DFT results

* TaNb₂Cu₂Al₇ in Cm, no. 8: HSE06 calculated energy gap 0.00 eV
* TiPt₄S₄Se₆ in P3m1, no. 156: SCAN+rVV10 density of states within about 0.4 eV of the Fermi energy 0.178 states/eV per atom